DFT results

Compound & Space group & Case & Method & Remark & Result \\
\hline
short-circuited Mo(110)/Pca2_1-HfO$_{2}$(001)/Mo(110) heterostructure & - & 8-cation-layer film, bcc-Mo strained to the film lattice, abrupt monodomain model, polarization referenced to the cubic fluorite phase & RPBE on r2SCAN+rVV10 geometries & the same calculation in HSE06 missed its lab check & E$_{C}$ − E$_{F}$ at the interface that the polarisation points away from 1.87 eV; n-type SBH (polarization into the interface) 2.08 eV; hole Schottky barrier height with polarization pointing away from the interface 2.71 eV; Φ$_{p}$ (P pointing toward the interface) 2.50 eV \\
the gas-phase reaction Al(CH3CH(CH2)CH3)2Cl → Al(CH3CH(CH2)CH3)(CH3)Cl + CH3CHCH2 & - & - & r2SCAN+rVV10//PBE0-D3(BJ) & not checked against measurements & ΔH$_{r}$(T = 298 K) 81.7 kJ/mol \\
pre-reaction adduct for gas-phase formation of MoO$_{2}$(CH$_{3}$O)Br and SiBr(OSiH$_{3}$)$_{3}$ from MoO$_{2}$Br$_{2}$ and Si(OCH$_{3}$)(OSiH$_{3}$)$_{3}$ & - & singlet; second reactant: a molecular model of a methoxy group; surface modeled: silica & ωB97M-V//ωB97X-D3(BJ) & not checked against measurements & enthalpy change from the free reactants at 298 K -55.5 kJ/mol \\
C11b MoSi$_{2}$ & - & Mg$_{Mo}$ center & r2SCAN meta-GGA & not checked against measurements & minimum principal component of the elastic dipole tensor (positive = expansive) 7.0 eV; middle principal value of the elastic dipole tensor P$_{ij}$ (positive = expands the crystal) 8.2 eV; maximum eigenvalue of the elastic dipole tensor P$_{ij}$ (positive = expansive) 8.2 eV \\
the reaction Rh(acac)(CO)2* + O* → Rh(acac)(CO)* + CO2* on Rh(211) & - & acac: acetylacetonate & r2SCAN+rVV10//rev-vdW-DF2 & this method puts whole depositions too far uphill; the slab's lower magnetic state isn't used & reaction energy with each species adsorbed separately 0.21 eV \\
a 5-atom Al cluster on monolayer h-BN & - & lowest form found, unreacted with the surface & r2SCAN+rVV10 & this method missed its lab check & binding energy per atom relative to isolated adatoms (positive = bound) 1.69 eV; energy to remove one atom from the cluster as an isolated adatom 2.58 eV; formation energy per atom relative to the bulk metal 1.76 eV; per-atom atomisation energy of the adsorbed cluster into gas-phase atoms, leaving the clean slab 1.98 eV; energy cost of dividing into two surface-bound clusters with 3 and 2 atoms 3.18 eV \\
CH adsorbed on Ir(111) & - & - & rev-vdW-DF2 & - & minimum bond length from adsorbed-species carbon to surface iridium 2.01 Å; C–H bond length in the adsorbate 1.10 Å \\
bare Ru(0001) & - & ordered monolayer of the amine C6H7N (R-NH2 → RNH2*, R = phenyl), 3.17 molecules per nm², 1 per cell & rev-vdW-DF2 & not checked against measurements & energy change per molecule on reaction of the gas with the uncoated surface (negative if energy is released) -1.35 eV; reaction energy per unit area relative to the uncoated surface and gas-phase molecules (negative = favorable) -4.3 eV/nm²; surface work function prior to functionalisation 5.35 eV \\
CoAl-on-CoAl(110) thermal ALD (Al/Co-terminated starting surface, Co$_{2}$(CO)$_{8}$ pulse, then AlI$_{3}$ pulse, then H$_{2}$ pulse) & - & doses: 10 Pa for 2 s then 100 Pa for 10 s then 100 Pa for 10 s, with 5 s purges & a mean-field microkinetic model on RPBE//rev-vdW-DF2 (worse than guessing on published processes) & this model missed its lab check; growth from the precursor alone may be false; the model has no sink for the precursor's carbon, so any that stays limits growth; unlimited, CVD-like growth from an endless supply of gas, off the film's composition, with solid C favoured & net per-cycle Al growth at 400 °C 3.3 atoms/nm²; net per-cycle Co growth at 400 °C 160000 atoms/nm² \\
cubic Y$_{2}$O$_{3}$ & - & Si$_{i}$ center & r2SCAN meta-GGA & the spin is unsure; a lower state may be missing & N$_{unpaired}$ (q = +4) 0.0; N$_{unpaired}$ (q = +2) 0.0; N$_{unpaired}$ (q = 0) 0.0; N$_{unpaired}$ (q = -1) 1; N$_{unpaired}$ (q = -2) 0.0; local magnetic moment on the Si atom in charge state -1, within its PAW sphere 0.06 μB \\
amorphous TiO$_{2}$ with 4.1 OH/nm² & - & H2O adsorbed on a full inhibitor layer of butanethiol (bound by BuSH + OH* → C4H9S* + H2O; 2.7 per nm²), A = 1.46 nm² per cell & r2SCAN+rVV10 & this method missed its lab check on layers' densities and losses; one patch of a glass that a learned potential made & adsorption energy for molecular (undissociated) adsorption, negative if favorable -0.87 eV \\
amorphous Ta$_{2}$O$_{5}$ with 4.7 OH/nm² & - & reaction [C2H5O]* + MoCl5 → Cl* + [C2H5O]MoCl4 at a full inhibitor layer of ethanol (bound by EtOH + OH* → C2H5O* + H2O; 4.7 per nm²), less one molecule per cell,, 1.27 nm² supercell, gas pressure 10 Pa & transition-state theory on r2SCAN+rVV10 & not checked against measurements; in the adsorbed product the ligand only bridges to the surface; one patch of a glass that a learned potential made; the separated products may be too high; the slab has a lower form; with estimated vibrations & Arrhenius activation energy for desorption of the gaseous product at 400 °C 0.85 eV; log10 of the frequency factor for desorption of the gaseous product in s⁻¹ at 400 °C 18.4; log10 of the desorption rate constant of the gaseous product in s⁻¹ at 400 °C 12.0 \\
bare TiSi$_{2}$ (C54) (001) & - & reaction HfCl4 → HfCl3* + Cl* at a full inhibitor layer of butanal (bound by butanal → C4H7O* + H*; 3.8 per nm²), less one molecule per cell,, 1.57 nm² supercell, gas pressure 10 Pa & transition-state theory on optB88-vdW//r2SCAN+rVV10 & not checked against measurements; other bonds change too; the inhibitors move aside, over an unknown barrier; the slab has a lower form; with estimated vibrations & lg(k$_{rev}$/s⁻¹), T = 250 °C 12.5; log10(forward TOF / s⁻¹) at 250 °C, without the back reaction 4.1 \\
CCHCCHC* → CCHC* + CHC* on the Si-terminated TiSi(210) surface (b < c < a) & - & - & harmonic transition-state theory on r2SCAN+rVV10//rev-vdW-DF2 & the same calculation in rev-vdW-DF2 missed its lab check on barriers; the barrier may be too low, as DFT didn't follow the whole path & log10 of the forward rate constant in s⁻¹ at 200 °C -0.3; log10 of the forward rate constant in s⁻¹ at 300 °C 2.1; log10 of the forward rate constant in s⁻¹ at 400 °C 3.8; log10 of the reverse rate coefficient in s⁻¹ per surface site at 300 °C, for unit coverages of the reacting species 4.7 \\
Cl–Si(100)(2×1) with one Si–Cl bond per dimer atom & - & Si atom (in SiH3; bonded to 3 H, and to Si of the surface) of reacted Si2H6 (split into ClH3Si (with Cl from the slab, with no bond to the surface) and SiH3 (on Si)), θ = 0.85 nm⁻² & r2SCAN ΔSCF on r2SCAN+rVV10 geometries & not checked against measurements; other products may be lower & ΔBE(Si 2p3/2) vs. Si bonded to 3 H and Si in Si$_{2}$H$_{6}$(g) -1.27 eV; initial-state Si 2p3/2 binding energy shift with respect to Si bound to 3 H and another Si in gaseous Si$_{2}$H$_{6}$ 0.73 eV; core-hole screening contribution to the Si 2p3/2 binding energy shift with respect to Si bound to 3 H and another Si in gaseous Si$_{2}$H$_{6}$ -2.00 eV \\
Hf1 O4 Zr1 & #7 & N$_{i}$ center, polar orthorhombic phase, Hf and Zr in alternate (001) planes, charge -1, on the O site with 2 Zr at 2.04 to 2.16 Å and 1 Hf at 2.13 Å, atom: N with 1 O at 1.48 Å, 2 Zr at 2.09 to 2.19 Å and 1 Hf at 2.15 Å, part of the defect & r2SCAN ΔSCF & such values missed their lab check & N 1s BE shift referenced to the nitrogen-on-oxygen defect with charge -1 2.26 eV; N 1s BE shift due to initial-state effects, relative to the N-on-O defect at q = -1 1.90 eV; final-state component of the N 1s CLS (vs. N_O with q = -1) 0.36 eV \\